According to r2SCAN molecular dynamics, the recoil ejection of Hf from the surface of fluorinated monoclinic HfO₂(001) with 7.6 bridging F per nm² (kick along the outward normal to the Hf atom, which has 4 Hf-O and 2 Hf-F bonds to the surface and lies 1.13 Å below the highest atom, 1.06 nm² cell at 0 K, one trajectory after a recoil of 17.35 eV, the departing fragment being the kicked atoms with any ligands that hung on them, less any that have broken away) (remark: may be off, as the trajectory didn't conserve energy well) has a restoring force on the departing fragment at 138.08 fs of 2.36 eV/Å, a restoring force on the departing fragment at 181.38 fs of -1.24 eV/Å, a restoring force on the departing fragment at 225.27 fs of 0.60 eV/Å, a restoring force on the departing fragment at 278.78 fs of 0.19 eV/Å, a restoring force on the departing fragment at 330.17 fs of -3.34 eV/Å and a restoring force on the departing fragment at 371.67 fs of -0.70 eV/Å.
At the r2SCAN molecular dynamics level, the recoil ejection of SiF(OH) from the surface of α-quartz SiO2(0001) with 9.7 geminal silanols per nm², then modified (added HF: 0.7 per nm²) (kick along the outward normal to the group SiF(OH) as a whole, which has 2 Si-O bonds to the surface and whose Si lies 3.17 Å below the highest atom, 1.44 nm² cell at 0 K, one trajectory after a recoil of 18.82 eV, the departing fragment being the kicked atoms with any ligands that hung on them, less any that have broken away) (remark: may be off, as the trajectory didn't conserve energy well) shows a restoring force on the departing fragment at 7.22 fs of 8.76 eV/Å, a restoring force on the departing fragment at 14.74 fs of 9.99 eV/Å, a restoring force on the departing fragment at 24.45 fs of 9.49 eV/Å, a restoring force on the departing fragment at 38.94 fs of 5.41 eV/Å, a restoring force on the departing fragment at 62.89 fs of 2.35 eV/Å and a restoring force on the departing fragment at 95.36 fs of 0.40 eV/Å.
According to r2SCAN molecular dynamics, the recoil ejection of AlF from the surface of reconstructed amorphous Al₂O₃ with OH, then OH replaced by F at 5.4 per nm² (kick along the outward normal to the group AlF as a whole, which has 2 Al-O and 2 Al-F bonds to the surface and whose Al lies 1.39 Å below the highest atom, 1.11 nm² cell at 0 K, one trajectory after a recoil of 12.31 eV, the departing fragment being the kicked atoms with any ligands that hung on them, less any that have broken away) (remark: a learned potential made the glass) has a restoring force on the departing fragment at 103.99 fs of -0.19 eV/Å and a restoring force on the departing fragment at 139.99 fs of -1.61 eV/Å.
At the r2SCAN molecular dynamics level, the recoil ejection of Al from the surface of initially bare Al(110), then modified (added Br: 6.7 per nm²) (kick along the outward normal to the Al atom, which has 7 Al-Al and 2 Al-Br bonds to the surface and lies 2.24 Å below the highest atom, 0.90 nm² cell at 0 K, one trajectory after a recoil of 9.541 eV, the departing fragment being the kicked atoms with any ligands that hung on them, less any that have broken away) shows a restoring force on the departing fragment at 6.6 fs of 3.08 eV/Å, a restoring force on the departing fragment at 13.85 fs of 7.80 eV/Å, a restoring force on the departing fragment at 21.97 fs of 7.34 eV/Å, a restoring force on the departing fragment at 44 fs of 1.67 eV/Å, a restoring force on the departing fragment at 149.56 fs of -0.21 eV/Å and a restoring force on the departing fragment at 211.89 fs of -0.73 eV/Å.
According to r2SCAN molecular dynamics, the recoil ejection of CuH from the surface of clean Cu(111) surface after addition of 13.7 H/nm² (kick along the outward normal to the group CuH as a whole with ligands that it shared with its neighbours, which has 9 Cu-Cu, 2 Cu-H and 2 H-Cu bonds to the surface and whose Cu lies 0.79 Å below the highest atom, 0.66 nm² cell at 0 K, one trajectory after a recoil of 5.716 eV, the departing fragment being the kicked atoms with any ligands that hung on them, less any that have broken away) has a restoring force on the departing fragment at 13.95 fs of 1.19 eV/Å, a restoring force on the departing fragment at 26.97 fs of 0.94 eV/Å, a restoring force on the departing fragment at 40.17 fs of 2.13 eV/Å, a restoring force on the departing fragment at 55.57 fs of 2.19 eV/Å, a restoring force on the departing fragment at 73.17 fs of 2.25 eV/Å and a restoring force on the departing fragment at 99.57 fs of 1.54 eV/Å.
According to r2SCAN molecular dynamics, the recoil ejection of TiF from the surface of fluorinated anatase TiO2(001), with 4.7 terminal F per nm² (kick along the outward normal to the group TiF as a whole, which has 4 Ti-O bonds to the surface and whose Ti lies 1.45 Å below the highest atom, 1.28 nm² cell at 0 K, one trajectory after a recoil of 15.42 eV, the departing fragment being the kicked atoms with any ligands that hung on them, less any that have broken away) has a restoring force on the departing fragment at 94.18 fs of -0.51 eV/Å, a restoring force on the departing fragment at 111.55 fs of 1.17 eV/Å and a restoring force on the departing fragment at 131.7 fs of -0.26 eV/Å.
According to r2SCAN molecular dynamics, the recoil ejection of SiF3 from the surface of Si0.5Ge0.5(100)-(2×1), with one H on each dimer atom, then modified (added HF: 4.9 per nm²) (kick along the outward normal to the group SiF3 as a whole, which has 1 Si-Ge bond to the surface and whose Si lies 1.44 Å below the highest atom, 1.22 nm² cell at 0 K, one trajectory after a recoil of 4.797 eV, the departing fragment being the kicked atoms with any ligands that hung on them, less any that have broken away) (remark: may be off, as the trajectory didn't conserve energy well) has a restoring force on the departing fragment at 170.8 fs of -0.04 eV/Å and a restoring force on the departing fragment at 227.8 fs of 1.37 eV/Å.